DFT results

compound	symmetry	theory	E_form [eV atom⁻¹]
ScNi₂SbO₆	#146	r²SCAN+U	-2.09
NiAs-type niobium(II) sulfide	-	r2SCAN meta-GGA	-1.07
Cd2Cl3	C2/m	r²SCAN+rVV10	-1.25
Ir₃LaCaLi	#160	r2SCAN meta-GGA	-0.52
BiK	#51	vdW-DF-cx	-0.37
CsIO₂F₂	#63	r²SCAN+rVV10	-1.55
AuHf₂C	#194	DFT (PBEsol)	-0.73
WTa₄Hf	#123	r²SCAN+rVV10	0.05